Simulation summary

RPBE predicts that nickel on the Al sublattice at the Σ3 (111)[1-10] symmetric tilt grain boundary in RuAl with the CsCl structure (solute coverage 1.62 atoms/nm²) (remark: not checked against measurements) has a minimum E_seg with respect to an equivalent bulk RuAl site (negative if bound) of -0.31 eV.